First-principles data

Within SevenNet-0 (machine-learned potential), Ge$_3$Si$_2$C in P3m1, trigonal (ε$_{biax}$ = +1% in the (10-10) plane) is found to have a volume per atom of 18.2 Å^3/atom.
Within r²SCAN, Ti$_2$Zn$_3$Ga in Pmm2, orthorhombic is found to have a volume per atom of 15.0 Å^3/atom.